First-principles data

[HISS] an O vacancy with added H and NH2 near the interface of SiO2 on Si(001) (model 2), 0.8 Å into the Si from interface 1 (remark: one site in one model; a lower structure may be missing; not checked against measurements): ΔE_rxn for passivation against H2 and N2 molecules at a mid-gap EF of Si (negative exothermic) = -0.95 eV, passivation reaction energy (negative if exothermic) from NH3 (Fermi level at mid-gap of Si) = 0.27 eV